Calculated properties

r2SCAN on r2SCAN+rVV10 geometries gives intact adsorbed MeSH on clean m-HfO2(-111) (0.76 nm⁻² coverage) (remark: at best metastable, as a reacted form is lower) an adsorbate-induced VL shift vs. the surface before adsorption of -0.30 eV.